Formula & Symmetry & Case & Theory & Result \\
\hline
MnCoPtGa & - & slab model of the (110) surface, about 8 Å thick, with Fe for the outermost Co & GGA-PBEsol & mean distance to the nearest neighbour 2.520 Å; height between the outermost atoms 6.587 Å; distance from a replaced site to the nearest atom of the rest of the film 2.448 Å \\
FeAl6 & Cmcm & Co substituting for Al (site 3 of 3), 1 in 24 & r2SCAN meta-GGA & density of states within about 0.4 eV of the Fermi level 0.340 states/eV per atom \\
rhombohedral Ba3Au(11-20) & #166 & 9.2 Å film & GGA-PBEsol & density of states within about 0.2 eV of the Fermi level 1.502 states/eV per atom \\
monoclinic BaMoW2Se3 & #11 & - & r2SCAN meta-GGA & formation energy -0.81 eV per atom \\
orthorhombic triiron aluminide & #71 & - & PET-OMat-S (machine-learned potential) & elastic constant C44 125.3 GPa; Poisson's ratio (Hill average) 0.337; longitudinal speed of sound in a polycrystal 5.303 km/s; transverse speed of sound in a polycrystal 2.631 km/s; elastic Debye temperature 386.8 K \\
triclinic antimony(III) sulfide & #2 & atomically thin sheet, 2 layers & r²SCAN+D3(BJ) & hole mass (harmonic mean over directions) 1.360 m_e \\
tetragonal YZnNiGe2 & #119 & La substitutional on Y, 1 in 5 & HSE06 hybrid DFT & density of states within about 0.4 eV of the Fermi level 0.195 states/eV per atom \\
Hf3S3Se2Te & Cm & sheet, 2 layers & r²SCAN+D3(BJ) & cleavage energy 0.33 J/m² \\